First-principles data

[DFT (r2SCAN)] Y3Ni2B2N3 (110) surface (space group I4/mmm), non-spin-polarized: work function φ = 2.9 eV
[DFT (r2SCAN)] BaPt3 (10-17) surface (space group R-3m): work function φ = 2.5 eV
[DFT (r2SCAN)] MgNbB4 (011) surface (space group Pmma): work function φ = 4.0 eV
[DFT (r2SCAN)] Hf3CN (2-1-13) surface (space group R-3): work function φ = 3.8 eV
[DFT (r2SCAN)] Ta2CP (10-10) surface (space group P63/mmc): work function φ = 4.3 eV
[DFT (r2SCAN)] MgPtTeO6 (110) surface (space group P42nm): work function φ = 7.0 eV
[DFT (r2SCAN)] TiNb2Cu (001) surface (space group P4/nmm): work function φ = 4.4 eV
[DFT-PBEsol] Os4AlSi3 (211) surface (space group Im-3m): work function φ = 5.0 eV